Computed values

We ran r²SCAN+rVV10 on amorphous Al55La31Si14 oxynitride with 16% N (remark: a learned potential made the glass) and found that its dens. is 4.336 g/cm³, its Young's modulus (Y) is 106.875 GPa, its average coordination number of the cations is 5.076, its mean bond distance is 2.104 Å and its per-atom formation energy is -3.050 eV per atom.